First-principles data

GaMnFe$_{2}$ (P4/mmm, tetragonal) was studied in DFT (r2SCAN), where its density ρ equals 7.78 g cm⁻³, its formation energy ΔE$_{cp}$ relative to the most competing phases equals 24 meV/atom, its atomisation energy per atom equals 3.96 eV atom⁻¹ and its density of states at the Fermi level equals 0.57 per eV per atom.
Experimentally, ThO2 (Fm-3m) has an optical gap of 6.0 eV (approximate value). ThO$_{2}$ (thorium oxide) (Pnma, orthorhombic) was studied in DFT (r2SCAN), where its calculated minimum vertical gap between the valence and conduction bands equals 4.02 eV.
SrNaSb (P$\bar{6}$2m, hexagonal) was studied in DFT (r2SCAN), where its atomic volume equals 31.9 A^3/atom.
Within DFT (r2SCAN), AlHgS$_{2}$ (P$\bar{1}$, triclinic) is found to have a r2SCAN high-frequency relative permittivity of 6.04.
Within DFT (PBEsol), K3Sc2V3O12 (Ia-3d) is found to have an atomic volume of 13.7 A^3/atom.
NiMg (P4/mmm, tetragonal) was studied in DFT (r2SCAN), where its formation energy from the elements equals -0.09 eV atom⁻¹.
CdGeN2 (P41212) was studied in DFT (r2SCAN), where its optical permittivity ε$_{opt}$ equals 5.97, its wavenumber of the lowest optical phonon at the Γ point equals 47 cm^-1 and its highest Γ-point phonon frequency including LO–TO splitting equals 838 cm^-1.
AlNi$_{2}$Si$_{3}$ (C222$_{1}$, orthorhombic) was studied in r2SCAN, from the optical spectrum, where its ω$_{p}$,intra equals 4.73 eV.
VMg$_{2}$N$_{3}$ (Pna2$_{1}$, orthorhombic) was studied in DFT (r2SCAN), where its net magnetization equals 0.00 μB/atom.
Within DFT (PBEsol), ZnZr$_{7}$ (Fmm2, orthorhombic) is found to have a density ρ of 6.88 g cm⁻³ and a density of states at the Fermi level of 1.05 per eV per atom.
Within DFT (PBEsol), LiPt2Zn (Fm-3m) is found to have a line resistivity at 8 nm linewidth and 300 K (square cross-section, spin-orbit effects included) of 21.9 μΩ·cm.
Within hybrid DFT (HSE06), Sr2Pb2Al2O7 (P-3m1) is found to have a formation energy from the elements of -2.43 eV atom⁻¹.